Calculated properties

Rb3Cs3Cl3IBr2 [Cmm2] by GGA-PBEsol → mean distance from I to its 14 nearest neighbours 3.867 Å